Na4Ga3Ge3O12Cl (P-43n) by r2SCAN meta-GGA → volume 16.5 Å³/atom
Ca3Mg6Si5 (P63/m), (20-23) surface by r2SCAN meta-GGA → surface energy 0.98 J/m2
ScMn₃O₆ (P1) by r2SCAN meta-GGA → density 4.87 g/cm³, energy above competing phases 76 meV/atom, cohesive energy 5.53 eV/atom
CoTiLiSi (F-43m), temperature: 300 by r2SCAN meta-GGA → lattice thermal conductivity in its best direction at 300 K by the Boltzmann equation in r2SCAN 32.65 W/(m K), mean lattice thermal conductivity with one isotope of each element at 300 K by the Boltzmann equation in r2SCAN 33.60 W/(m K), share of the heat-carrying phonons' scattering that is by four-phonon collisions at 300 K by the Boltzmann equation in r2SCAN 5.0 %, free path beyond which half of the heat is carried at 300 K by the Boltzmann equation in r2SCAN 53.1 nm, lattice thermal conductivity along a at 300 K by the Boltzmann equation in r2SCAN 32.65 W/(m K), lattice thermal conductivity along b at 300 K by the Boltzmann equation in r2SCAN 32.65 W/(m K)
AlNaTe₂ (C2/c) by r2SCAN meta-GGA → volume 32.9 Å³/atom
SnCaTe₂ (P4/nmm) by HSE06, on the structure from r2SCAN+rVV10, of the electrons alone, at long wavelengths → birefringence in HSE06 1.551, refractive index in HSE06 4.271
TaHf₃C₂N₂ (R-3m) by r2SCAN meta-GGA → volume 11.7 Å³/atom
RhTmTe (F-43m) by r2SCAN+rVV10 → formation energy -1.26 eV/atom
Ru3OsSi4 (Im-3m) by GGA-PBEsol → formation energy -0.64 eV/atom
karrooite (magnesium dititanate) (Cmcm) by HSE06 hybrid DFT → calculated least direct gap 4.55 eV; vs expt.: band gap = 3.6 eV (298 K)
Sn₃CuHf₅ (P6₃/mcm), spin-orbit: if heavy by the Boltzmann equation for a metal (on r2SCAN's electron-phonon coupling, with PBEsol's spin-orbit correction) → phonon-limited resistivity at 300 K 161.03 μΩ cm, phonon-limited resistivity at 300 K along the best direction in r2SCAN, with any correction for spin-orbit coupling 77.52 μΩ cm, ratio of the highest to the lowest resistivity by direction in r2SCAN, with any correction for spin-orbit coupling 4.50, mean free path of electrons at 300 K 1.4 nm, Drude lifetime of the electrons at 300 K in r2SCAN, with any correction for spin-orbit coupling 4.9 fs, resistivity at 300 K of a square wire 8 nm wide in r2SCAN, with any correction for spin-orbit coupling 83.2 μΩ cm
MoVKO₆ (Cc) by r2SCAN meta-GGA → density 3.51 g/cm³, energy above competing phases 24 meV/atom, cohesive energy 5.44 eV/atom
strontium subnitride (Sr₂N) (R-3m) by optB86b-vdW → net magnetic moment 0.00 μB/atom
sodium cuprate(III) (NaCuO₂) (C2/m), temperature: 300 by HSE06 hybrid DFT → lattice thermal conductivity along c at 300 K by the Boltzmann equation in HSE06 5.03 W/(m K)
1T-titanium diselenide by G0W0 from r2SCAN → lifetime of holes at 2 eV by G0W0 6.8 fs, inelastic mean free path of holes at 2 eV by G0W0 3.3 nm
CuBO2 (I-42d) by r2SCAN+U → calculated band gap 2.05 eV
ZnKAs (P6₃/mmc), temperature: 300 by Boltzmann equation in PET-MAD, on a structure that the potential relaxed and DFT didn't → share of the lattice thermal conductivity that is tunnelling between modes at 300 K by the Boltzmann equation in a learned potential 1.43 %, share of the heat-carrying phonons' scattering that is by four-phonon collisions at 300 K by the Boltzmann equation in a learned potential 15.8 %, free path beyond which half of the heat is carried at 300 K by the Boltzmann equation in a learned potential 22.3 nm, lattice thermal conductivity along a at 300 K by the Boltzmann equation in a learned potential 6.38 W/(m K), lattice thermal conductivity along b at 300 K by the Boltzmann equation in a learned potential 6.38 W/(m K), lattice thermal conductivity along c at 300 K by the Boltzmann equation in a learned potential 1.61 W/(m K)
Be2PdS3 (P-4m2) by HSE06 hybrid DFT → volume 15.7 Å³/atom
magnesium indium selenide (MgIn₂Se₄) (R-3m) by HSE06+D3 → volume 26.1 Å³/atom
CsTaO3 (R-3) by HSE06 hybrid DFT → calculated least direct gap 5.71 eV, calculated band gap with spin-orbit coupling 5.70 eV, density 6.36 g/cm³, energy above competing phases 33 meV/atom
W3Si2O13 (P-1) by r2SCAN+U → density 5.22 g/cm³, energy above competing phases 38 meV/atom
Cu2MgO3 (Pmmn) by r2SCAN+U+rVV10 (remark: without LO-TO splitting) → highest zone-center phonon frequency 598 cm-1
Sn₁₉Cu₇Ba₄ (I-43m) by r2SCAN+rVV10 → shear modulus 13 GPa, Young's modulus 37 GPa
NiAsTe (P2₁3) by r2SCAN meta-GGA → density 7.70 g/cm³, energy above competing phases 62 meV/atom, cohesive energy 3.45 eV/atom, states at Fermi level 0.48 per eV per atom
Mg₄Li₄Rb₃H₅F₁₀ (Cmmm) by r2SCAN+rVV10 → volume 11.4 Å³/atom
Zr₄Y₂Li₂NaN₈ (P3m1) by GGA-PBEsol → formation energy -1.52 eV/atom
Ga7AlSb4As4 (P2) by r2SCAN+rVV10 → formation energy -0.32 eV/atom
Zn₂HgSb₃ (P2₁/c), temperature: 600, bands: hse06, carriers: holes, doping: 19 by perturbation theory (r2SCAN) → electronic permittivity, as AMSET was given it 25.3
Ag₂SiS₃ (Cmc2₁), bands: hse06, direction: fastest, kelvin: 300, field: 100, length: 50 by ensemble Monte Carlo (on r2SCAN's valleys corrected by HSE06) → maximum drift velocity of electrons 1.53 10⁷ cm/s, field at which electrons reach 90% of their maximum velocity 47 kV/cm, field at the electrons' peak velocity 65 kV/cm, fall of the electrons' velocity between the field of its maximum and twice that field 32 %, drift velocity of electrons at 100 kV/cm 1.28 10⁷ cm/s, mean energy of electrons at 100 kV/cm 0.343 eV
(11-21) Sc₂SiBSe surface (P6₃/mmc) by r2SCAN meta-GGA → surface energy 1.30 J/m2
LiMg4Pd4GeSb3 (R3m) by r2SCAN+rVV10 → shear modulus 35 GPa, Young's modulus 93 GPa
InSr₂ (Pnma) by r2SCAN meta-GGA → calculated band gap 0.00 eV